Computed values

Crystal; Space group; Case; Theory; Remark; Result
wurtzite AlN; -; substitutional P impurity at the N site (PN), N↑ − N↓ equivalent to 1 μB at q = +1 and 0 μB at q = 0; DD-r²SCAN; such values missed their lab check; "emission width at 0 K (electron capture at charge +1) 0.57 eV; emission width at 0 K (hole capture at charge 0) 0.49 eV"
4H-SiC; P63mc; interstitial C next to interstitial O, net spin 0 μB at charge 0 and 1 μB at charge -1, in a metastable form at charge 0; hybrid DFT (HSE06); such values missed their lab check; "emission width at 0 K (electron capture at charge 0) 0.47 eV; emission width at 0 K (hole capture at charge -1) 0.46 eV"
HfZrO4; Pc; Y on Zr's site next to a vacancy of O, on the O site with 1 Hf + 2 Zr neighbours at a mean 2.11 Å, net spin 0 μB at charge +1 and 1 μB at charge 0; HISS; such values missed their lab check; emission width at 0 K (electron capture at charge +1) 0.53 eV
InGaZnO4; P2/m; N on O's site next to interstitial H, with its cations ordered, on the O site with 2 Ga + 2 Zn neighbours at a mean 2.03 Å, net spin 1 μB at charge +3 and 0 μB at charge +2, in a metastable form at charge +2; DD-r²SCAN; "one charge is never the lowest (negative U); the pair isn't bound at some charges; such values missed their lab check"; emission width at 0 K (electron capture at charge +3) 0.52 eV
diamond cubic Si; Fd-3m; Pt on Si's site next to Te on Si's site, net spin 1 μB at charge +1 and 0 μB at charge 0; HISS; "the spin is unsure; such values missed their lab check"; "emission width at 0 K (electron capture at charge +1) 0.11 eV; emission width at 0 K (hole capture at charge 0) 0.13 eV"
c-BN; -; N monovacancy (VN), N↑ − N↓ equivalent to 0 μB at q = +1 and 1 μB at q = 0; DFT (r2SCAN); such values missed their lab check; emission width at 0 K (hole capture at charge 0) 0.74 eV
corundum (Al2O3); -; substitutional La impurity at the Al site adjacent to an O monovacancy (LaAl–VO), net magnetization 0 μB (q = +2), 1 μB (q = +1), metastable geometry for q = +1; HISS; such values missed their lab check; "emission width at 0 K (electron capture at charge +2) 0.73 eV; emission width at 0 K (hole capture at charge +1) 0.75 eV"
zincblende GaAs; #216; substitutional N impurity at the As site adjacent to an As monovacancy (NAs–VAs), N↑ − N↓ equivalent to 0 μB at q = +1 and 1 μB at q = 0; HISS; "one charge is never the lowest (negative U); such values missed their lab check"; emission width at 0 K (hole capture at charge 0) 0.19 eV
monoclinic HfO2; #14; oxygen divacancy (VO–VO), 4-fold Hf-coordinated O site (mean distance 2.20 Å) and 4-fold Hf-coordinated O site (mean distance 2.20 Å), total magnetic moment 1 μB for q = -1 and 0 μB for q = -2; DD-r²SCAN; "the spin is unsure; a lower electronic state was found; the host also self-traps holes; such values missed their lab check"; emission width at 0 K (hole capture at charge -2) 0.44 eV